Calculated properties

With RS-DDH, we obtain for S substituting for O (site 3 of 4) in Gd2Mo3O12 [P-421m] (1 in 24) a theoretical largest energy gap near the Fermi level of 4.774 eV, a theoretical occupied-unoccupied gap of 4.774 eV, a net spin magnetic moment per cell of 28 Bohr magnetons and a maximum spin magnetic moment on a single atom of 6.929 Bohr magnetons.
Calculations on a (10-10)-oriented surface of CrIr5 [P-62m] (12.2 Å slab) with DFT-r2SCAN (remark: doubtful: the cells may be in different spin or electronic states, so their differences needn't come from the stated change) yield an average DOS within approximately ±0.2 eV of the Fermi level of 1.193 states/eV per atom.